Task: estimate the r2SCAN+U+rVV10 result for Tl₂NiCl₈ in C2/m.
Answer: magnetization M 0.00 Bohr magnetons per atom

Task: estimate the r2SCAN+U result for CsFePO₄·6H₂O in P1.
Answer: magnetization M 0.16 Bohr magnetons per atom